wurtzite beryllium monoxide (P6_3mc, no. 186), hydrogen at an interstitial site complexed with hydrogen at an interstitial site (H_i–H_i) / HSE06 / metastable (−1/−2) charge transition level above the VBM 5.26 eV / metastable (−1/−2) charge transition level below the CBM 4.31 eV